First-principles data

When Cd7S6Se (No. 160) (-1% biaxial strain in the (0001) plane) is calculated with PBE, the volume is 26.3 Å³ per atom. We ran PBE+D3(BJ) on W2Mo2S7Se (No. 6) (-1% biaxial strain in the (001) plane) and found that its volume is 17.3 Å³ per atom.